{"compound": "NaSbSe2", "space_group": "R-3m, rhombohedral", "method": "DFT-r2SCAN", "E_f [eV/atom]": -0.73}
{"compound": "PtIrNi2Al4", "space_group": "Pmm2, orthorhombic", "method": "DFT-PBEsol", "E_f [eV/atom]": -0.79}
{"compound": "Ni2GaZn", "space_group": "P63/mmc, hexagonal", "method": "AM05", "remark": "doubtful: it includes the strain energy of another functional's geometry", "E_f [eV/atom]": -0.26}
{"compound": "BaLaCoSe4", "space_group": "I4mm, tetragonal", "method": "DFT-r2SCAN", "E_f [eV/atom]": -1.51}
{"compound": "Ti4AuZn", "space_group": "P4/mmm, tetragonal", "method": "DFT-r2SCAN", "E_f [eV/atom]": -0.29}
{"compound": "CuAuMg6Zn4", "space_group": "Imm2, orthorhombic", "method": "optB86b-vdW", "remark": "doubtful: it includes the strain energy of another functional's geometry", "E_f [eV/atom]": -0.15}
{"compound": "Mg2Sc2Au3Zn", "space_group": "P-4m2, tetragonal", "method": "DFT-r2SCAN", "E_f [eV/atom]": -0.68}
{"compound": "CsK2Br3", "space_group": "P-3m1, trigonal", "method": "DFT-PBEsol", "E_f [eV/atom]": -1.87}